amorphous In-Ga oxide (In:Ga = 3:1), O atom (bonded to 3 In and 1 Ga; 3.02 Å from the defect) at an O vacancy holding one H (charge -1; as H on metal; the missing O was bonded to 3 In and 1 Ga; nearest metals In at 2.1 Å, In at 2.2 Å, Ga at 2.5 Å, In at 2.7 Å and In at 3.6 Å) by DFT (r2SCAN) (remark: such values missed their lab check; a learned potential made the glass; it may ionize in a larger cell; metals trap two of the electrons, and in HSE06 such forms are almost never as stable as charge +1) => quadrupole coupling C_Q of ¹⁷O 2.74 MHz, field-gradient asymmetry η 0.65
reaction Ti(N(CH3)2)4* → Ti(N(CH3)2)3* + N(CH3)2* on Si-terminated C54-TiSi2(111) precovered with 7.7 CH3 per nm², 1.82 nm² cell by rev-vdW-DF2 (remark: the barrier may be too high, as the path starts above the reactants' lowest state; the surface itself rearranges; the layer rearranges into a higher form than its reference, and a lower one may exist) => Ti-N distance in the transition state (breaking bond) 3.00 Å, magnitude of the transition state's imaginary frequency (rigid slab) 52 cm-1, net Bader charge on the adsorbate in the transition state -0.23 e, zero-point correction to the forward barrier 0.06 eV
Si, substitutional Pt neighboring substitutional In, charge 0, spin 1/2, about Cs symmetry by r2SCAN on HSE06 geometries => net spin on all the In atoms 0.01 electrons, net spin on all the Pt atoms 0.18 electrons, net spin on all the Si atoms 0.81 electrons
GaSb (F-43m) with a substitutional germanium concentration of 1.1×10²¹ cm⁻³ (6.25% of the gallium sublattice), periodic array of neutral dopants, at the undoped r2SCAN+rVV10 lattice, no spin-orbit coupling by TASK on r2SCAN geometries (remark: not checked against measurements) => Fermi level above the conduction band edge (undoped host with as many electrons in rigid bands) 0.700 eV, density of states at the Fermi level (undoped host with as many electrons in rigid bands) 5.5e+21 per eV per cm³
InGaZnO4 (space group P2/m), Al on Zn's site next to Li on Zn's site, Ga and Zn ordered in rows, charge +1, spin 1/2, about C1 symmetry, nucleus: Li with 4 O at 1.92 to 2.04 Å, part of the defect, 2.01 Å from the atom with the most spin by DD-PBE0 on HSE06 geometries => isotropic ⁷Li hyperfine coupling a -3.16 MHz, axial ⁷Li hyperfine coupling b (A∥ = a + 2b) 2.63 MHz, quadrupole coupling eQVzz/h of ⁷Li -0.14 MHz, net spin on the atom (in its Voronoi cell) -0.004 electrons
Cu2O (space group Pn-3m), Ir on Cu's site, with the pure elements as reservoirs by rev-vdW-DF2 with HSE06 band edges (remark: not checked against measurements) => formation energy with Fermi level in mid gap 2.45 eV, most stable charge with Fermi level in mid gap 0.00 e
theta-Al2O3, interstitial H neighboring Hf substituting for Al, charge -1, spin 1/2, on the Al site with 6 O at a mean 1.93 Å, about Cs symmetry, nucleus: O with 3 Al at 1.86 to 1.94 Å and 1 Hf at 2.10 Å, 2.1 Å from the atom with the most spin by hybrid DFT (HSE06) => isotropic ¹⁷O hyperfine coupling a -55.1 MHz, axial ¹⁷O hyperfine coupling b (A∥ = a + 2b) -11.6 MHz, quadrupole coupling eQVzz/h of ¹⁷O 1.70 MHz, field-gradient asymmetry η 0.59, net spin on the atom (in its Voronoi cell) 0.092 electrons, net s spin on the atom (in its PAW sphere) 0.006 electrons
Cl diffusion along the coincidence interface of Rh(111) with two sheets of graphene, matched at 13:16 surface cells, rotated by 13.9°, graphene strained by -1.6% and -1.6% by RPBE+D4 (remark: the same calculation in r2SCAN missed its lab check; an idealized interface; its electronic state is unsure; its dispersion energy is unsure) => activation energy including any defect formation (along [-101]) 0.76 eV, activation energy including any defect formation (along [1-21]) 0.76 eV, activation energy in the easiest direction minus the bulk's -3.09 eV, activation energy in the easiest direction minus the bulk's, plus the segregation energy -6.00 eV
the reaction Rh(CH2CHCHCH2)(Cp)* + O* → Rh(CH2CHCHCH)(Cp)* + OH* on Rh(111) precovered with 10.2 O per nm², 1.57 nm² cell by RPBE//rev-vdW-DF2 (remark: an adsorbate's ring lies on the surface, and has nearly left its metal; only an estimate, as no saddle converged; the top lies below the separated reactants or products) => activation barrier from the separately adsorbed reactants -0.21 eV
a shorted capacitor of polar (Pca21) Hf0.5Zr0.5O2 (111) between Ru(0001) electrodes, 6 cation planes thick, ordered alloy, hcp Ru strained to fit the film, abrupt single-domain model, polarization counted from cubic fluorite, with Mo in place of all the outermost cations and 1 O added for each outermost cation at its top interface, polarized away from the top interface by LDA on r2SCAN+rVV10 geometries (remark: the same calculation in HSE06 missed its lab check) => electron barrier (interface that the polarization points away from) 2.13 eV, electron barrier (interface that the polarization points toward) 1.77 eV, hole barrier (interface that the polarization points away from) 1.86 eV, hole barrier (interface that the polarization points toward) 2.22 eV
single Re atom adsorbed on W(100) by transition-state theory on PBEsol with r2SCAN+rVV10's prefactor (remark: the same calculation in r2SCAN+rVV10 missed its lab check on barriers; the prefactor is assumed, and may be tenfold off) => rate per path of exchange with a surface atom (25 °C) 3e-19 s⁻¹, rate per path of exchange with a surface atom (100 °C) 5.1e-13 s⁻¹, rate per path of exchange with a surface atom (250 °C) 6.5e-06 s⁻¹, rate per path of exchange with a surface atom (400 °C) 0.056 s⁻¹
splitting of the Mo–N bond of MoO2(OH)-NHMoO2OH (a molecular model of the oxidised surface of molybdenum nitride) on reaction with H3PO4 in water, 3 further explicit waters, etchant at 1 mol/L, an alternative to the lowest path found, a path on which the metal first binds the new group by ωB97M-V/C-PCM//B3LYP-D4 (remark: this method missed its lab check; rough, as a constrained structure stands in for a saddle; the metal has fewer neighbors than in many solids, so may react far more easily than its film; the metal may hold too few waters; ωB97M-V's barriers on metals are below measured ones; forms with a further bridge, which can be much lower, were left out) => Gibbs energy barrier at 25 °C (largest rise from the reactants or any minimum reached first) 33.5 kJ/mol
GaAs (space group F-43m), Zn substituting for Ga at the Ga-core Lomer edge dislocation, Burgers vector 1/2⟨110⟩, line along ⟨110⟩, glide plane (001), core structure: 5/7 ring, one defect per 16.0 Å of line by HSE06 on r2SCAN geometries (remark: not checked against measurements; the crystal between the cell's cores is strongly sheared) => most stable charge state (at the core, Fermi level 47% of the way up the gap) -1 e, most stable charge state (in the bulk, Fermi level 47% of the way up the gap) -1 e
Al-terminated θ-CuAl2(110) / 3 atomic planes of N-terminated rock-salt TiN(111) / Al-terminated θ-CuAl2(110) junction, listed from the bottom up, matched at 7:19:7 surface cells, strained by up to 1.8%, each crystal's close-packed rows turned from the last one's by 10° then 10° by DFT (PBEsol) (remark: the same calculation in r2SCAN missed its lab check; an idealized interface; a layer is distorted or partly rebuilt; a lower structure may exist) => work of adhesion (between the TiN and the upper CuAl2) 1.99 J/m²
single Nb atom adsorbed on Mo(211) by transition-state theory on r2SCAN+rVV10 (remark: this method missed its lab check on barriers; the slab's magnetism may be an artefact; the prefactor is assumed, and may be tenfold off) => rate per path of exchange with a surface atom (25 °C) 1.3e-10 s⁻¹, rate per path of exchange with a surface atom (100 °C) 3.9e-06 s⁻¹, rate per path of exchange with a surface atom (250 °C) 0.50 s⁻¹, rate per path of exchange with a surface atom (400 °C) 340 s⁻¹
zincblende Ge0.5Si0.5, Co substituting for Si, ordered model, neutral, 1 unpaired electron by r2SCAN + T-matrix and Boltzmann transport (remark: this method missed its lab check; leaves out scattering by the defect's spin or reorientation; rough, as it's largely extrapolated to long waves; rough, as its electronic state depends on the k-points; the real, disordered material conducts heat much less well) => lattice thermal conductivity at 300 K (1e21 defects/cm³) 9.12 W/(m K)
N absorbed interstitially just beneath the CoSi(100) surface with Co/Si termination, 1.3 N atoms/nm², most stable site up to 2.15 Å deep by r2SCAN+rVV10 on rescaled rev-vdW-DF2 geometries (remark: the same calculation in rev-vdW-DF2 missed its lab check on pure metals; the slab may have a lower magnetic state) => energy relative to N on the surface 1.75 eV
SiCl4 adsorbed on a PtSi(011) slab (axes b < a < c), Si-terminated and precovered with 10.1 Pt per nm², 1.58 nm² cell by rev-vdW-DF2 (remark: this method missed its lab check on clean surfaces) => adsorption energy (negative if bound) -0.61 eV
OH-terminated β-Ga2O3(010) with 5.8 terminal and 5.8 bridging hydroxyls per nm², surface Ga atom (bonded to 4 O, and to F of the adsorbate; 1.9 Å below the adsorbate-free surface's top heavy atom) beside reacted HF (split into F (on Ga) and H2O (with OH from the slab, with no bond to the surface)), coverage 0.73 per nm² by r2SCAN ΔSCF on r2SCAN+rVV10 geometries (remark: its lab check passed, but had no case like this; other products may be lower) => core-level Ga 2p3/2 binding-energy shift (relative to the substrate's own line) 0.35 eV, initial-state part of the Ga 2p3/2 shift (relative to the substrate's own line) 0.06 eV, final-state (screening) part of the Ga 2p3/2 shift (relative to the substrate's own line) 0.29 eV
alpha-quartz GeO2, Si substituting for Ge neighboring Al substituting for Ge, charge 0, spin 1/2, about C1 symmetry, nucleus: O with 1 Al at 1.72 Å and 1 Ge at 1.72 Å, 2.68 Å from the atom with the most spin by r2SCAN on HSE06 geometries (remark: HSE06, which gave the structure, may spread the hole too far) => quadrupole coupling eQVzz/h of ¹⁷O -4.80 MHz, net spin on the atom (in its Voronoi cell) 0.172 electrons
amorphous In-Ga oxide (In:Ga = 1:2), O atom (bonded to 3 Ga; 2.54 Å from the defect) at an O vacancy holding one H (charge +1; as H on metal; the missing O was bonded to 1 In and 2 Ga; nearest metals Ga at 1.9 Å, In at 2.2 Å, Ga at 2.3 Å, Ga at 3.1 Å and Ga at 3.7 Å) by HSE06 on r2SCAN geometries (remark: such values missed their lab check; a learned potential made the glass) => quadrupole coupling C_Q of ¹⁷O 5.13 MHz
monoclinic ZrO2, O self-interstitial neighboring Ti substituting for Zr, charge +1, spin 1/2, about C1 symmetry, nucleus: Zr with 8 O at 2.10 to 2.37 Å, 2.2 Å from the atom with the most spin by hybrid DFT (HSE06) (remark: the isotropic part lacks core polarization) => axial ⁹¹Zr hyperfine coupling b (A∥ = a + 2b) -0.26 MHz
Al vacancy near the interface of Si3N4 deposited on the polar faces of Al0.25Ga0.75N, 1.4 Å into the Al0.25Ga0.75N from interface 2, the N face, (000-1), of Al0.25Ga0.75N against Si3N4, at a site bonded to 4 N by DFT (r2SCAN) (remark: one site in one model; a metastable level in HSE06; includes a wider rearrangement of the stack; a broken-symmetry spin state; the same calculation in HSE06 missed its lab check) => transition level above valence band of Al0.25Ga0.75N (+1/0) 1.35 eV, transition level above valence band of Al0.25Ga0.75N (0/-1) 1.28 eV
(101) face of α-cristobalite (SiO2) bearing 4.9 single silanols (≡Si–OH) per square nanometre, reaction Al-O-H* + TiCl4 → Al-O-TiCl3* + HCl (next cycle's ligand exchange; following O-H* + AlMe3 → O-AlMe2* + CH4 and then O-AlMe2* + H2O → O-AlMe(OH)* + CH4 and then O-AlMe(OH)* + H2O → O-Al(OH)2* + CH4; the grafted Al is bonded to one O and one OH of the surface), 1.63 nm² cell by HSE06-D3(BJ)//r2SCAN+rVV10 (remark: the starting surface has a lower form) => calculated gap of the thin slab with its surface states (before the step) 7.22 eV, highest occupied level of the slab (before the step, relative to vacuum) -8.48 eV, lowest unoccupied level of the slab (before the step, relative to vacuum) -1.26 eV, calculated gap of the thin slab with its surface states (at the transition state) 4.20 eV, calculated gap of the thin slab with its surface states (after the step, with any gaseous product gone) 5.26 eV, highest occupied level of the slab (after the step, with any gaseous product gone, relative to vacuum) -9.04 eV
Si2H6 on Si-terminated tetragonal MoSi2(112) with 6.5 preadsorbed Br atoms per nm², 1.24 nm² cell by rev-vdW-DF2 (remark: the surface itself rearranges; the layer has a lower arrangement that the search missed) => net Bader charge on the adsorbate 0.00 e, work function change on adsorption -0.01 eV, highest harmonic wavenumber of the adsorbate 2162 cm-1
Ni3Si (space group Pm-3m), interstitial Rh by DFT (r2SCAN) (remark: not checked against measurements; it pushes an atom of Ni off its site) => solution energy (against bulk Rh) 3.75 eV
ordered Sc0.125Al0.875N (space group Cm), Pd substituting for Sc, an ordered alloy by r2SCAN with HSE06 band edges => zero phonon line (hole capture at charge -1) 3.01 eV, relaxation energy (hole capture at charge -1) 0.50 eV, mean phonon energy (hole capture at charge -1) 76 meV, lower bound on the Huang Rhys factor (hole capture at charge -1) 6.6, classical barrier to nonradiative capture (hole capture at charge -1) 3.18 eV, emission width at 300 K (hole capture at charge -1) 0.48 eV
MgO, interstitial H neighboring Ti substituting for Mg, charge 0, spin 1/2, about Cs symmetry, nucleus: Ti with 1 H at 1.62 Å and 6 O at 2.15 to 2.18 Å, part of the defect and with the most spin by hybrid DFT (HSE06) => net spin on the atom (in its Voronoi cell) 0.893 electrons, net s spin on the atom (in its PAW sphere) 0.005 electrons, net p spin on the atom (in its PAW sphere) 0.007 electrons, net d spin on the atom (in its PAW sphere) 0.875 electrons
subsurface interstitial F under the Si/Ti-terminated Ti5Si3(0001) surface, the most weakly bound atom of an adsorbed layer of 4.2 F atoms/nm² (2 per cell), with the others left on the surface, most stable site up to 2.15 Å deep by RPBE on rescaled rev-vdW-DF2 geometries (remark: the same calculation in rev-vdW-DF2 missed its lab check on pure metals; run without spin, though it may be magnetic) => energy relative to F on the surface 1.13 eV
bixbyite In2O3, Zn substituting for In neighboring Zn substituting for In, charge 0, on the In site with 6 O at 2.13 to 2.23 Å by DFT (r2SCAN) (remark: such values missed their lab check) => initial-state O 1s binding-energy shift from the perfect crystal (one atom 1.1 Å from the defect's centre) -0.33 eV, initial-state O 1s binding-energy shift from the perfect crystal (one atom 2.1 Å from the defect's centre) 1.93 eV, initial-state O 1s binding-energy shift from the perfect crystal (one atom 2.6 Å from the defect's centre) -0.34 eV, initial-state O 1s binding-energy shift from the perfect crystal (one atom 2.8 Å from the defect's centre, the lower in value of 2 sorts there) -0.41 eV, initial-state O 1s binding-energy shift from the perfect crystal (one atom 2.8 Å from the defect's centre, the higher in value of 2 sorts there) 0.02 eV, initial-state O 1s binding-energy shift from the perfect crystal (one atom 3.0 Å from the defect's centre) -0.31 eV
diamond-cubic Ge (space group Fd-3m), Cr on Ge's site, at the measured lattice, charge -1, spin 3/2, about C3v symmetry, nucleus: Ge with 3 Ge at 2.43 Å and 1 Cr at 2.45 Å, 2.45 Å from the atom with the most spin by r2SCAN on HSE06 geometries (remark: may be spin-contaminated; sensitive to the k-mesh) => net spin on the atom (in its Voronoi cell) -0.017 electrons
zinc and tin co-doped GaN, hexagonal BN-like polymorph with planarity enforced, 16.7% and 16.7% of cation sites respectively, stress-free, one quasi-random Ga32Zn8Sn8N48 cell by DFT (r2SCAN) (remark: not checked against measurements) => lattice constant a 3.371 Å, lattice constant c 4.830 Å